Computed values

monoclinic NiPt5Zn6 intermetallic (P2/m)
functional: DFT-r2SCAN
average atomic basin volume of nickel from Bader analysis: 12.2 Å^3
average atomic basin volume of platinum from Bader analysis: 18.3 Å^3
average atomic basin volume of zinc from Bader analysis: 10.3 Å^3

tetragonal europium gadolinium hydride EuGdH4 (P4/mmm), 155Gd Mössbauer spectrum
functional: DFT-r2SCAN
δ(Gd) relative to the SmPd3 source: 0.49 mm/s
nuclear quadrupole coupling constant of gadolinium: 1.16 mm/s
gadolinium electric field gradient (V_zz): 2.63 ×10²¹ V/m²
Gd-site field-gradient asymmetry parameter: 0.00

rhombohedral Sr2Mg2Zn15 intermetallic (R-3m)
functional: DFT-r2SCAN
electron occupation of the 3d subshell per zinc atom: 10
band center ε_3d − E_F of occupied Zn states: -7.60 eV

tetragonal Pt9In2Sn intermetallic (P4/mmm)
functional: DFT-r2SCAN
bare conduction-electron plasma energy E_p: 3.44 eV
smallest principal value of unscreened ħω_p: 3.19 eV
lowest plasmon energy: 22.57 eV
solar absorptance α_s (opaque): 39 %
visible transmittance T_vis at a film thickness of 10 nm: 11 %
hyperbolic bandwidth: 0.00 eV

rhombohedral Ca2NiGa intermetallic (R3m)
functional: r2SCAN+rVV10
11 component of the elastic stiffness tensor in Voigt notation: 57.4 GPa
12 component of the elastic stiffness tensor in Voigt notation: 45.0 GPa
13 component of the elastic stiffness tensor in Voigt notation: 19.2 GPa
33 component of the elastic stiffness tensor in Voigt notation: 30.2 GPa
44 component of the elastic stiffness tensor in Voigt notation: 8.5 GPa
14 component of the elastic stiffness tensor in Voigt notation: 4.2 GPa

monoclinic Ca6CuIn3 intermetallic (P2_1/m)
functional: DFT-r2SCAN
g(E_F): 0.39 per eV per atom

orthorhombic niobium vanadium silicide Nb4V2Si5 (Ibam)
functional: DFT-r2SCAN
reflectance (λ = 450 nm): 49 %
reflectance (λ = 550 nm): 49 %
reflectance (λ = 633 nm): 50 %
reflectance (λ = 650 nm): 50 %

triclinic C7H5Cl5OTi (P-1)
functional: DFT-HSE06
calculated smallest valence-to-conduction band separation at the same k-point: 3.07 eV
calculated E_g^SOC: 3.06 eV

hexagonal TaPt3 intermetallic (P6_3/mmc)
functional: DFT-r2SCAN
average Bader charge of Ta: 1.84 e
average Bader charge of Pt: -0.61 e

orthorhombic calcium manganese oxide Ca2Mn2O5 (Ima2)
functional: DFT-HSE06
calculated bandgap E_g for a single spin orientation: 4.21 eV

orthorhombic rhodium selenide Rh2Se (Cmcm)
functional: r2SCAN+rVV10
bare conduction-electron plasma energy E_p: 2.67 eV
smallest principal value of unscreened ħω_p: 0.80 eV
lowest plasmon energy: 16.60 eV
solar absorptance α_s (opaque): 41 %
visible transmittance T_vis at a film thickness of 10 nm: 18 %
hyperbolic bandwidth: 0.00 eV

monoclinic Sr2Au6ZnSn intermetallic (C2/m)
functional: DFT-r2SCAN
L*: 84
a* (CIELAB colour): 1
b* value: 0.00
colour coordinate C* (CIELAB): 1

orthorhombic bismuth palladium telluride BiPdTe (Pmn2_1)
functional: r2SCAN+rVV10
L*: 81
a* (CIELAB colour): -1
b* value: 2
colour coordinate C* (CIELAB): 2

trigonal cesium lithium cobalt bromide Cs3LiCo2Br8 (P-3m1)
functional: DFT-HSE06
calculated smallest valence-to-conduction band separation at the same k-point: 4.10 eV

orthorhombic zinc platinum rhodium oxide ZnPt2RhO6 (Cmmm)
functional: DFT-r2SCAN
imaginary part of the interband dielectric function at 0.5 eV: 2.1
imaginary part of the interband dielectric function at 0.75 eV: 1.8
imaginary part of the interband dielectric function at 1 eV: 2.3
imaginary part of the interband dielectric function at 1.25 eV: 2.2
imaginary part of the interband dielectric function at 1.5 eV: 2.5
imaginary part of the interband dielectric function at 2 eV: 5.6

monoclinic potassium scandium sulfide KSc5S8 (C2/m)
functional: DFT-r2SCAN
density-of-states mass of conduction electrons: 3.1 m0
electron effective density of states (Nc) at 300 K: 1.3e+20 cm⁻³
energy of the next conduction band above the lowest one: 0.23 eV
effective mass of a hole (m*_h): 0.77 m0
hole density-of-states effective mass: 1.1 m0
valence band effective density of states N_v at 300 K: 2.9e+19 cm⁻³